formula  system  method  remark  result
S replacing Co at the coincident-site interface formed by Si-terminated CoSi$_2$(111) and Ta-terminated WC-type TaN(0001)  solute occupying the most compressed Co site, one per 0.86 nm², surface cells matched 7:12, rotated by 10.9°, TaN strained -2.2% and -2.2%  DFT (r2SCAN)  not checked against measurements; an idealized interface, with no sites tried inside the TaN  segregation energy from a substitutional site in bulk CoSi2 (negative if bound) 0.75 eV
S substituting for Co at the Σ5 (310)[001] symmetric tilt grain boundary in fluorite CoSi2  substituting for Co 0.3 Å from the boundary plane, one solute atom per 0.89 nm²  DFT (r2SCAN)  not checked against measurements; a lower, rearranged form isn't counted  segregation energy from a substitutional site in bulk CoSi2 (negative if bound) 0.32 eV
CoSi$_2$(111)/bcc Ta(110) coincidence interface with Si-terminated CoSi$_2$, Cl on a Si site  one impurity atom per 1.22 nm², near-coincidence match of 5:8 surface cells, in-plane rotation 24.7°, misfit accommodated by straining the tantalum 0.5% and -1.5%  DFT-PBEsol  not checked against measurements; an idealized interface, with no sites tried inside the Ta  segregation energy from a substitutional site in bulk CoSi2 (negative if bound) (most stable site) -0.82 eV